Computed values

According to WC, AuCd$_{2}$Pd [No. 69] has a density of states N(E) averaged over approximately E$_{F}$ ± 0.4 eV of 0.350 states/eV per atom.

At the HSE06 level, Zn$_{2}$Cu$_{3}$V [No. 123] shows a density of states N(E) averaged over approximately E$_{F}$ ± 0.4 eV of 0.381 states/eV per atom and an ω$_{max}$(Γ) of the simulation cell of 259.3 cm-1.

At the LDA level, Co$_{4}$Al$_{3}$Si$_{4}$ [No. 217] shows a density of states N(E) averaged over approximately E$_{F}$ ± 0.4 eV of 0.392 states/eV per atom.

At the PBEsol level, Zr3Sc3Ru2Pd4 [I4/mmm] (-0.8% biaxial strain in the (110) plane) shows a density of states N(E) averaged over approximately E$_{F}$ ± 0.4 eV of 0.683 states/eV per atom, an elastic strain energy of 1.652 meV/atom and a mean in-plane stress (negative in compression) of -1.992 GPa.

According to PBEsol, PbW$_{6}$Ge$_{2}$P$_{3}$ [No. 35] has a density of states N(E) averaged over approximately E$_{F}$ ± 0.4 eV of 0.443 states/eV per atom, an arithmetic mean of the Voigt and Reuss shear moduli of 125.7 GPa, a Hill Young's modulus E$_{H}$ of 304.2 GPa, an ω$_{max}$(Γ) of the simulation cell of 399.3 cm-1, a mixing enthalpy with respect to P4mm W$_{2}$GeP and P4mm W$_{2}$PbP of 79.13 meV/atom and a Hill-averaged Poisson ratio of 0.210.

At the optB88-vdW level, Ti$_{4}$HfS$_{4}$Se$_{6}$ [No. 156] (uniaxially strained by -1.2% along [1$\bar{1}$00]) shows a density of states N(E) averaged over approximately E$_{F}$ ± 0.4 eV of 0.340 states/eV per atom.

According to HSE03, WTi$_{2}$C$_{2}$Si [No. 156] has a density of states N(E) averaged over approximately E$_{F}$ ± 0.4 eV of 0.330 states/eV per atom.

According to TM, AgSO$_{4}$ [No. 2] (biaxially strained by -3% in the (010) plane) has a density of states N(E) averaged over approximately E$_{F}$ ± 0.4 eV of 0.323 states/eV per atom.

At the r²SCAN level, ZrV$_{4}$S$_{5}$Se$_{5}$ [No. 156] shows a density of states N(E) averaged over approximately E$_{F}$ ± 0.4 eV of 0.525 states/eV per atom, an electron spin polarization in an energy window around E$_{F}$ of 80.62 % and a largest local magnetic moment (spin contribution) of 1.270 μB.

At the PBEsol level, Sn$_{4}$InSr [No. 12] shows a density of states N(E) averaged over approximately E$_{F}$ ± 0.4 eV of 0.433 states/eV per atom.

At the vdW-DF3-opt2 level, Cu2O [P43212] shows a density of states N(E) averaged over approximately E$_{F}$ ± 0.4 eV of 0.072 states/eV per atom and an energy per atom referenced to the Pn$\bar{3}$m structure of 155.2 meV/atom.

At the r²SCAN level, NbCo2Si2 [I4/mmm] shows a density of states N(E) averaged over approximately E$_{F}$ ± 0.4 eV of 0.502 states/eV per atom and an ω$_{max}$(Γ) of the simulation cell of 558.4 cm-1.